Calculated properties

DFT (r2SCAN) predicts that monoclinic MnPd4Pt (space group C2/m, No. 12) (remark: not the ground state) has a formation energy from the elements of -0.29 eV/atom.

DFT (LDA) predicts that monoclinic Ag3Au4Sn2 (space group C2/m, No. 12) (remark: doubtful: it includes the strain energy of another functional's geometry) has a formation energy from the elements of -0.06 eV/atom.

rev-vdW-DF2 predicts that monoclinic Ba2BiO8Sb3 (space group Cm, No. 8) has a formation energy from the elements of -1.98 eV/atom.

PET-MAD-S 1.6 (machine-learned potential) predicts that In3Se2S2 (space group Imma) has a formation energy from the elements of -0.66 eV/atom.

rMS-RPBEl predicts that orthorhombic O7Sb2Sr2 (space group Cmcm, No. 63) (remark: doubtful: it includes the strain energy of another functional's geometry) has a formation energy from the elements of -1.86 eV/atom.

DFT (r2SCAN) gives orthorhombic O8Ti3V (space group Immm, No. 71) a formation energy from the elements of -3.17 eV/atom.

DFT (LDA) predicts that orthorhombic N2O6SbSr4Ta (space group Amm2, No. 38) (remark: doubtful: it includes the strain energy of another functional's geometry) has a formation energy from the elements of -2.65 eV/atom.

DFT (LDA) gives Mg2ZnHgSe4 (space group Cm) (remark: doubtful: it includes the strain energy of another functional's geometry) a formation energy from the elements of -0.80 eV/atom.

r²SCAN+SOC predicts that a two-dimensional crystal of monoclinic S5SeTe2Zr4 (space group Pm, No. 6) (1-layer-thick film) (remark: doubtful: it includes the strain energy of another functional's geometry) has a formation energy from the elements of -1.58 eV/atom.

MS-PBEl predicts that orthorhombic Ge2Ni3Ru (space group Pmc2_1, No. 26) (remark: doubtful: it includes the strain energy of another functional's geometry) has a formation energy from the elements of -0.31 eV/atom.

PET-OMAD-S (machine-learned potential) predicts that tetragonal Cu2S4SiSr (space group I-42m, No. 121) has a formation energy from the elements of -0.92 eV/atom.

hybrid DFT (HSE06) gives monoclinic As4MoV (space group Cm, No. 8) (remark: doubtful: it includes the strain energy of another functional's geometry) a formation energy from the elements of -0.40 eV/atom.

r²SCAN+SOC gives monoclinic NbPd2Si2W (space group P2_1/m, No. 11) (remark: doubtful: it includes the strain energy of another functional's geometry) a formation energy from the elements of -0.45 eV/atom.

PET-OMAD-S (machine-learned potential) gives cubic As3BiLi4Mg4 (space group P-43m, No. 215) a formation energy from the elements of -0.64 eV/atom.

DFT-PBEsol gives triclinic CoFe4Ni6Pt (space group P1, No. 1) a formation energy from the elements of -0.04 eV/atom.

vdW-DF2 predicts that tetragonal Al2LaPd4 (space group I4/mmm, No. 139) has a formation energy from the elements of -0.85 eV/atom.